DFT results

With PET-OMat-S (machine-learned potential), we obtain for Ag2Ni3SbO8 (R-3m) (at 8 gigapascals) a cell volume per atom of 11.5 Å3/atom. With MACE-MPA-0 (machine-learned potential), we obtain for BaPbSn2S4 (C2/m) (+1.5% biaxial strain in the (010) plane) a cell volume per atom of 28.7 Å3/atom. Calculations on alpha-SnO with rVV10 yield an elastic stiffness coefficient c33 of 33.20 GPa and an elastic stiffness coefficient c44 of 23.55 GPa. With MACE-MPA-0+D3(BJ) (machine-learned potential), we obtain for InGa5PAs5 (Cm) a bulk modulus B0 of 73 GPa. Calculations on Ta2Mo2GeSi7 (Imm2) with AM05 yield a cell volume per atom of 14.0 Å3/atom. With GGA-PBEsol, we obtain for Cs2LiGaCl6 (P4/mmm) a heat of formation of -1.65 eV atom⁻¹. Calculations on ScAlO3 (P63/mmc) with r²SCAN yield a harmonic mean of the directional hole effective masses of 1.122 m0. With rev-vdW-DF2, we obtain for ordered W0.25Mo0.75Te2 (P-6m2) ((0001) in-plane biaxial strain of +2.4%, no out-of-plane cell relaxation) an average nearest-neighbor distance ⟨dNN⟩ of 2.750 Å, a smallest first-neighbour distance of tungsten of 2.753 Å and a longest center-to-vertex distance in the W coordination polyhedron of 2.753 Å. Calculations on Ti3TaCo12 (R-3m) with LDA yield a heat of formation of -0.32 eV atom⁻¹. With r²SCAN, we obtain for ZrO2 (Pca21) (-2.4% uniaxial strain along [100]) a longest center-to-vertex distance in the Zr coordination polyhedron of 2.257 Å and an average transverse strain of 0.618 %. With MACE-MPA-0 (machine-learned potential), we obtain for Mg3Al2SnO8 (Cm) (remark: without LO-TO splitting) a maximum zone-center phonon frequency (no LO-TO splitting) of 674 cm⁻¹. Calculations on ScAuGa (P63mc) with PET-MAD-S 1.6 (machine-learned potential) yield a bulk modulus B0 of 91 GPa. Calculations on VS2 (Pbcn) with GGA-PBEsol yield a heat of formation of -0.91 eV atom⁻¹. With PET-OMat-S+D3(BJ) (machine-learned potential), we obtain for Hf2ZrS6 (C2/m) (-4.5% biaxial strain parallel to (001)) an E_strained − E_unstrained of 32.52 meV atom⁻¹ and a half-trace of the in-plane stress tensor (compression negative) of -5.642 GPa. Calculations on Fe3Co4Pt5 (Pmmm) with EAM (force field) yield a lowest optical-branch frequency at the BZ center (negative for an imaginary mode) of 64.93 cm⁻¹. Calculations on MoSeTe (P63mc) with GGA-PBE yield a harmonic mean of the directional hole effective masses of 0.964 m0.